Calculated properties

Zr<sub>2</sub>Si<sub>3</sub> (Pmmn) by r2SCAN → ρ(300 K) for 8 nm × 8 nm wire from r2SCAN 34.9 uOhm cm
YB (R-3m) by r2SCAN → ρ(300 K) for 8 nm × 8 nm wire from r2SCAN 46.9 uOhm cm
Hf<sub>3</sub>Ti<sub>2</sub>GeB<sub>8</sub> (P-6m2) by r2SCAN → ρ(300 K) for 8 nm × 8 nm wire from r2SCAN 31.1 uOhm cm
LiBe (Fd-3m) by r2SCAN → ρ(300 K) for 8 nm × 8 nm wire from r2SCAN 15.4 uOhm cm
KAu<sub>2</sub> (Fd-3m) by r2SCAN → ρ(300 K) for 8 nm × 8 nm wire from r2SCAN 46.9 uOhm cm
Hf<sub>3</sub>Ti<sub>2</sub>B<sub>8</sub>N (P-6m2) by r2SCAN → ρ(300 K) for 8 nm × 8 nm wire from r2SCAN 25.6 uOhm cm
Ti<sub>4</sub>PdB<sub>6</sub> (P-6m2) by r2SCAN → ρ(300 K) for 8 nm × 8 nm wire from r2SCAN 60.2 uOhm cm
LaNiSn<sub>2</sub> (Cmcm) by r2SCAN → ρ(300 K) for 8 nm × 8 nm wire from r2SCAN 39.4 uOhm cm